Q: What does ωB97M-V/SMD//B3LYP-D4 with 12 explicit outer waters give for [As(C$_3$H$_2$O$_4$)(OH)$_2$]⁻(aq) (trigonal pyramidal, singlet, ligand bound by 1 carboxyl O; ligand, in any protonation state: malonate)?
A: The total IAO charge on the outer water molecules is -0.28 e.

Task: estimate the ωB97M-V/SMD//B3LYP-D4 with 12 explicit outer waters result for aqueous [TiCl(OH)(H2O)4]⁺ (octahedral, doublet).
Answer: total IAO charge on the outer water molecules 0.48 e

Q: What does ωB97M-V/SMD//B3LYP-D4 with 12 explicit outer waters give for aqueous [Bi(C2H3O2)2(H2O)5]⁺ (tricapped trigonal prismatic, singlet, ligand bound by 4 carboxyl O; ligand, in any protonation state: acetate)?
A: The total IAO charge on the outer water molecules is 0.24 e.

Q: What does ωB97M-V/SMD//B3LYP-D4 with 12 explicit outer waters give for aqueous [Au(C3H2O4)(OH)]²⁻ (linear, singlet, ligand bound by 1 carboxyl O; ligand, in any protonation state: malonate)?
A: The total IAO charge on the outer water molecules is -0.61 e.